Task: estimate the hybrid DFT (HSE06) result for In₂Se₃Ti [P2₁/m] (on the lattice of In2ZrSe3).
Answer: calculated smallest direct gap 0.356 eV

Task: estimate the PBEsol+U+SOC result for AmI2 [P21/c].
Answer: largest spin moment on one atom 6.839 μB and largest orbital moment on one atom, in size 0.150 μB